{"compound": "IrPtSn4", "space_group": "P4/mmm", "system": "ε_biax = +1.6% in the (001) plane", "method": "DFT-LDA", "remark": "doubtful", "E_strained − E_unstrained [meV atom⁻¹]": 4.203}
{"compound": "In4Ni4Bi3Sb", "space_group": "P-43m", "method": "LAK", "remark": "doubtful: it includes the strain energy of another functional's geometry", "formation energy from the elements [eV/atom]": 0.06}
{"compound": "TiMnIrNi", "space_group": "Pmmm", "method": "PBEsol+SOC", "remark": "not the ground state", "magnetic moment [Bohr magnetons per atom]": 0.89}
{"compound": "Ag4CaBi2", "space_group": "R-3m", "method": "r2SCAN+D3(BJ)", "electronic DOS in a window of about ±0.2 eV centered on the Fermi energy [states/eV per atom]": 0.165}
{"compound": "AgMg2GaO4", "space_group": "I-42m", "system": "+2.25% shear strain between [001] and [100]", "method": "r²SCAN", "wavenumber of the lowest-lying optical phonon at the Brillouin zone centre (negative if imaginary) [cm-1]": 88.63}
{"compound": "Ni2CuAl", "space_group": "Pmmm", "method": "GGA-PBEsol", "structural energy difference relative to the P4/mmm form [meV atom⁻¹]": 48.64, "Poisson's ratio (Voigt–Reuss–Hill average)": 0.322, "polycrystalline longitudinal elastic wave velocity vl [km s⁻¹]": 6.106, "speed of sound (shear waves, polycrystal) [km s⁻¹]": 3.130, "elastic-constant Debye temperature TD [K]": 466.4}
{"compound": "BaIrPdO6", "space_group": "P312", "system": "ε_biax = -0.8% in the (0001) plane", "method": "LAK", "magnetic moment [Bohr magnetons per atom]": 0.33}
{"compound": "K3La3S3Te2Se", "space_group": "Cm", "method": "r²SCAN", "wavenumber of the lowest-lying optical phonon at the Brillouin zone centre (negative if imaginary) [cm-1]": 63.61, "one-third of the trace of the high-frequency dielectric tensor": 4.924, "direction-averaged n(0)": 2.219}